La₆RhZn intermetallic in I4/mmm, no. 139; DFT-r2SCAN; calculated energy band gap 0.0 eV